Simulation summary

| Formula | Theory | Remark | Adsorption free energy in the harmonic approximation at 200 °C and 10 Pa [eV] | Adsorption free energy in the harmonic approximation at 300 °C and 10 Pa [eV] | Adsorption free energy in the harmonic approximation at 400 °C and 10 Pa [eV] |
|---|---|---|---|---|---|
| Al(CH3O)(CH3)2 adsorbed on Al-terminated Al3Ta(110) | optB88-vdW//rev-vdW-DF2 | the same calculation in rev-vdW-DF2 missed its lab check on binding energies | -0.52 | -0.22 | 0.07 |
| SiCl3CH2CHCH2 adsorbed at the (011) face of PtSi with Si termination (axis convention b < a < c) | r²SCAN+rVV10//rev-vdW-DF2 | the same calculation in rev-vdW-DF2 missed its lab check on binding energies | -0.59 | -0.28 | 0.03 |
| Al(CH3CH(CH2)CH3)2Cl adsorbed on Al-terminated θ-CuAl2(001) | r²SCAN+rVV10//rev-vdW-DF2 | the same calculation in rev-vdW-DF2 missed its lab check on binding energies | -0.25 | 0.04 | 0.32 |
| MoI3/MoSi2(110) (tetragonal phase, Mo/Si-terminated) | rev-vdW-DF2 | this method missed its lab check on binding energies | -4.30 | -4.00 | -3.70 |
| CH3NC(CH3)NCH2 on the mixed aluminum/rhodium-terminated RhAl (110) surface | optB88-vdW//rev-vdW-DF2 | the same calculation in rev-vdW-DF2 missed its lab check on binding energies | -1.09 | -0.79 | -0.49 |
| Al(N(CH3)2)2I* on Al3Sc(111) with mixed Al/Sc termination | optB88-vdW//rev-vdW-DF2 | the same calculation in rev-vdW-DF2 missed its lab check on binding energies; some starts fell apart, so it may be short-lived | -0.71 | -0.39 | -0.07 |
| atomic Br adsorbed on W(110) | rev-vdW-DF2 | this method missed its lab check on binding energies | -2.89 | -2.68 | -2.47 |
| MoCl4 adsorbed on the Mo (321) facet | optB88-vdW//rev-vdW-DF2 | the same calculation in rev-vdW-DF2 missed its lab check on binding energies; some starts fell apart, so it may be short-lived | -4.49 | -4.21 | -3.93 |